DFT results

At the r²SCAN+rVV10 level, ordered Zr0.5Ti0.5NCl (No. 25) shows a density of 3.63 g/cm³, an energy above competing phases of 68 meV/atom and a cohesive energy of 5.82 eV/atom.
According to DFT-r2SCAN, GdWB4 (P6/mmm) has a volume of 10.2 Å³ per atom.